According to PBEsol, a TaNbC₂(101̄0) slab (space group R3̄m, No. 166) (5.4 Å film) has a mean NN distance of 2.042 Å, a geometric slab thickness excluding atomic radii of 4.296 Å and a smallest interatomic separation of 2.006 Å.
According to PBEsol, a Na₄H₃F(110) slab (space group P4/mmm, No. 123) (11.8 Å film) has a surface energy γ of 0.2 J/m^2.